DFT results

r2SCAN+rVV10 gives a gain peak (mostly the O-H stretch of hydrogen-bonded OH bonded to Si) in the infrared difference spectrum (after less before, reacting groups only, field normal to the surface, 20 cm-1 line width) of the step O-H* + O-Ru(C5H5)* → (O)2Ru* + CpH (earlier: RuCp2 binds at O-H and loses Cp as CpH) on amorphous SiO2 with 4.1 OH per nm² (1.5 nm² cell) (remark: such values missed their lab check in r2SCAN+rVV10; one small patch, and a learned potential made the glass; the product may have lower forms) a harmonic vibrational frequency of 3696 cm-1.